## cubic KBaHfWO₆ (F4̄3m, no. 216)
r2SCAN+rVV10 results
density: 7.94 g/cm³
energy above competing phases: 34 meV/atom
cohesive energy: 6.56 eV/atom
states at Fermi level: 0.22 per eV per atom